FePO4·H2O [C2/c, monoclinic] | r2SCAN+U | net magnetic moment 0.00 μB per atom
NaVO2 [R-3m, rhombohedral] | r2SCAN+U | net magnetic moment 0.00 μB per atom